Calculated properties

Task: estimate the r2SCAN meta-GGA result for a neutral copper-site vacancy (site 1 of 5) in AgCoCu5 (space group I4mm) (supercell of 35 atoms) (remark: doubtful: the cells may be in different spin or electronic states, so their differences needn't come from the stated change).
Answer: density of states within about 0.4 eV of the Fermi energy 0.380 states/eV per atom, spin polarisation near the Fermi level -28.86 %, total spin moment m_s of the cell 9.367 μ_B and maximum local spin moment 1.933 μ_B

Q: What does r2SCAN meta-GGA give for HfMgZr6 (space group P4/mmm)?
A: The density of states within about 0.4 eV of the Fermi energy is 1.158 states/eV per atom.